Sc(CH3CH(CH2)CH3)Br2 on the mixed Al/Sc termination of Al3Sc(111); rev-vdW-DF2; r_max(Sc–C), adsorbate-internal bonds: 2.66 Å; longest C–C bond in the adsorbed species: 1.54 Å; Sc–H bond length in the adsorbate: 2.21 Å
Sc(CH3NC(CH3)NCH2)(Me-amd) adsorbed on Sc/Si-terminated ScSi(010) (axes c < a < b), Me-amd: N,N'-dimethylacetamidinate; rev-vdW-DF2; r_max(Sc–C), adsorbate-internal bonds: 2.53 Å; longest C–C bond in the adsorbed species: 1.50 Å